Computed values

| Formula | Space group | System | Functional | Calculated energy band gap [eV] | expt. |
|---|---|---|---|---|---|
| TaCo4Al5 | P4/mmm | - | HISS+SOC | 0.0 | - |
| trigonal RbMgAsCl6 | P312 | - | r²SCAN+rVV10 | 3.8 | - |
| Hg4MgSe4Te | Imm2 | - | HISS | 0.6 | - |
| Ti2Cu | I4/mmm | - | MS2 | 0.0 | - |
| cubic Mg3HgTe4 | P-43m | at 4 GPa | HSE | 2.1 | - |
| cubic Y3AlN | Pm-3m | +0.8% biaxial strain in the (111) plane | r²SCAN | 0.0 | - |
| CoAs2 | P21/c | +1% uniaxial strain along [010] | HSE | 0.3 | unstrained CoAs2 (P21/c): band gap 0.35 eV (thermal gap, approximate) |
| MgCdSnS3 | P3m1 | on the lattice of MgPbSnS3 | HSE | 1.4 | - |